m-hafnium oxide, C substitutional on O (CO), on O bonded to 4 Hf at 2.20 Å on average, magnetization 1 μB per cell at charge +1 and 0 μB per cell at charge 0, not the lowest-energy form at charge +1 | DD-r²SCAN (remark: one charge is never the lowest (negative U); such values missed their lab check) | lattice relaxation energy in charge state +1, starting from the relaxed structure of charge state 0: 1.25 eV | dimensionless Huang–Rhys coupling constant S for the defect relaxing in charge state +1 from its charge 0 geometry: 34 | effective phonon energy at charge +1, +1/0 configuration coordinate: 31 meV | lattice relaxation energy in charge state 0, starting from the relaxed structure of charge state +1: 1.23 eV | dimensionless Huang–Rhys coupling constant S for the defect relaxing in charge state 0 from its charge +1 geometry: 35 | effective phonon energy at charge 0, +1/0 configuration coordinate: 30 meV
alpha-quartz silica, H–As complex (Hᵢ–As_{Si}), N↑ − N↓ equivalent to 0 μB at q = 0 and 1 μB at q = -1 | DFT-r2SCAN (remark: it has rearranged away from the named sites; one charge is never the lowest (negative U); from an extrapolated curve; such values missed their lab check) | lattice relaxation energy in charge state -1, starting from the relaxed structure of charge state 0: 3.29 eV
InGaZnO4 (space group P2/m), S on O's site, with its cations ordered, on the O site with 3 In + 1 Zn neighbours at a mean 2.12 Å, net spin 0 μB at charge +4 and 1 μB at charge +3 | DFT-r2SCAN (remark: it has rearranged away from the named sites; one charge is never the lowest (negative U); an unsure charge correction; from an extrapolated curve; such values missed their lab check) | lattice relaxation energy in charge state +4, starting from the relaxed structure of charge state +3: 2.24 eV | lattice relaxation energy in charge state +3, starting from the relaxed structure of charge state +4: 1.74 eV
4H-silicon carbide, Mg substitutional on Si (MgSi), at a cubic (k) Si lattice site, total spin moment 3 μB in the +1 charge state and 2 μB in the 0 charge state | DD-r²SCAN (remark: such values missed their lab check) | lattice relaxation energy in charge state +1, starting from the relaxed structure of charge state 0: 0.32 eV | dimensionless Huang–Rhys coupling constant S for the defect relaxing in charge state +1 from its charge 0 geometry: 4.7 | effective phonon energy at charge +1, +1/0 configuration coordinate: 57 meV | lattice relaxation energy in charge state 0, starting from the relaxed structure of charge state +1: 0.36 eV | dimensionless Huang–Rhys coupling constant S for the defect relaxing in charge state 0 from its charge +1 geometry: 4.9 | effective phonon energy at charge 0, +1/0 configuration coordinate: 64 meV
beta-silicon nitride (space group #176), H–C complex (Hᵢ–C_{Si}), N↑ − N↓ equivalent to 1 μB at q = -2 and 0 μB at q = -3, higher-lying local minimum at q = -2 | DFT-r2SCAN (remark: one charge is never the lowest (negative U); such values missed their lab check) | lattice relaxation energy in charge state -2, starting from the relaxed structure of charge state -3: 1.81 eV | dimensionless Huang–Rhys coupling constant S for the defect relaxing in charge state -2 from its charge -3 geometry: 46 | effective phonon energy at charge -2, -2/-3 configuration coordinate: 36 meV | lattice relaxation energy in charge state -3, starting from the relaxed structure of charge state -2: 2.45 eV | dimensionless Huang–Rhys coupling constant S for the defect relaxing in charge state -3 from its charge -2 geometry: 38 | effective phonon energy at charge -3, -2/-3 configuration coordinate: 61 meV
diamond cubic Si (space group Fd-3m), interstitial Mo, net spin 1 μB at charge +1 and 0 μB at charge 0 | DFT-r2SCAN (remark: such values missed their lab check) | lattice relaxation energy in charge state +1, starting from the relaxed structure of charge state 0: 0.06 eV | dimensionless Huang–Rhys coupling constant S for the defect relaxing in charge state +1 from its charge 0 geometry: 2.4 | effective phonon energy at charge +1, +1/0 configuration coordinate: 25 meV | lattice relaxation energy in charge state 0, starting from the relaxed structure of charge state +1: 0.07 eV | dimensionless Huang–Rhys coupling constant S for the defect relaxing in charge state 0 from its charge +1 geometry: 2.5 | effective phonon energy at charge 0, +1/0 configuration coordinate: 27 meV
diamond-cubic Ge (space group Fd-3m), Ni on Ge's site, net spin 1 μB at charge -1 and 2 μB at charge -2 | HISS (remark: the spin is unsure; such values missed their lab check) | lattice relaxation energy in charge state -1, starting from the relaxed structure of charge state -2: 0.08 eV | dimensionless Huang–Rhys coupling constant S for the defect relaxing in charge state -1 from its charge -2 geometry: 6.7 | effective phonon energy at charge -1, -1/-2 configuration coordinate: 11 meV | lattice relaxation energy in charge state -2, starting from the relaxed structure of charge state -1: 0.09 eV | dimensionless Huang–Rhys coupling constant S for the defect relaxing in charge state -2 from its charge -1 geometry: 8.4 | effective phonon energy at charge -2, -1/-2 configuration coordinate: 11 meV
monoclinic ZrO2 (space group P21/c), Te on O's site, on the O site with 4 Zr neighbours at a mean 2.21 Å, net spin 0 μB at charge +6 and 1 μB at charge +5 | DD-r²SCAN (remark: it has rearranged away from the named sites; one charge is never the lowest (negative U); an unsure charge correction; such values missed their lab check) | lattice relaxation energy in charge state +6, starting from the relaxed structure of charge state +5: 1.79 eV | lattice relaxation energy in charge state +5, starting from the relaxed structure of charge state +6: 2.23 eV
wurtzite AlN (space group P63mc), interstitial C, net spin 0 μB at charge +2 and 1 μB at charge +1, in a metastable form at charge +2 | DFT-r2SCAN (remark: such values missed their lab check) | lattice relaxation energy in charge state +2, starting from the relaxed structure of charge state +1: 1.16 eV | lattice relaxation energy in charge state +1, starting from the relaxed structure of charge state +2: 1.43 eV
wurtzite gallium nitride, Ge substitutional on N (GeN), N↑ − N↓ equivalent to 2 μB at q = +3 and 3 μB at q = +2 | DFT-r2SCAN (remark: one charge is never the lowest (negative U); the same atoms are lower as another defect; the spin is unsure; a lower electronic state was found; one charge would lose its carrier to a band; such values missed their lab check) | lattice relaxation energy in charge state +2, starting from the relaxed structure of charge state +3: 2.35 eV
zinc-blende SiGe (space group F-43m), Co on Si's site, an ordered alloy, net spin 1 μB at charge 0 and 2 μB at charge -1 | HISS (remark: may be a broken-symmetry spin state; such values missed their lab check) | lattice relaxation energy in charge state 0, starting from the relaxed structure of charge state -1: 0.10 eV | dimensionless Huang–Rhys coupling constant S for the defect relaxing in charge state 0 from its charge -1 geometry: 5.4 | effective phonon energy at charge 0, 0/-1 configuration coordinate: 18 meV | lattice relaxation energy in charge state -1, starting from the relaxed structure of charge state 0: 0.12 eV | dimensionless Huang–Rhys coupling constant S for the defect relaxing in charge state -1 from its charge 0 geometry: 5.9 | effective phonon energy at charge -1, 0/-1 configuration coordinate: 19 meV
alpha-alumina, Rh substitutional on Al (RhAl), N↑ − N↓ equivalent to 1 μB at q = +1 and 0 μB at q = 0 | DFT-r2SCAN (remark: such values missed their lab check) | lattice relaxation energy in charge state +1, starting from the relaxed structure of charge state 0: 0.86 eV | dimensionless Huang–Rhys coupling constant S for the defect relaxing in charge state +1 from its charge 0 geometry: 9.5 | effective phonon energy at charge +1, +1/0 configuration coordinate: 79 meV | lattice relaxation energy in charge state 0, starting from the relaxed structure of charge state +1: 0.90 eV | dimensionless Huang–Rhys coupling constant S for the defect relaxing in charge state 0 from its charge +1 geometry: 9.8 | effective phonon energy at charge 0, +1/0 configuration coordinate: 82 meV
sinoite (disilicon dinitride oxide), vacant Si site (VSi), N↑ − N↓ equivalent to 1 μB at q = -3 and 0 μB at q = -4 | DFT-r2SCAN (remark: an unsure charge correction; such values missed their lab check) | lattice relaxation energy in charge state -3, starting from the relaxed structure of charge state -4: 0.77 eV | dimensionless Huang–Rhys coupling constant S for the defect relaxing in charge state -3 from its charge -4 geometry: 14 | effective phonon energy at charge -3, -3/-4 configuration coordinate: 44 meV | lattice relaxation energy in charge state -4, starting from the relaxed structure of charge state -3: 0.87 eV | dimensionless Huang–Rhys coupling constant S for the defect relaxing in charge state -4 from its charge -3 geometry: 15 | effective phonon energy at charge -4, -3/-4 configuration coordinate: 47 meV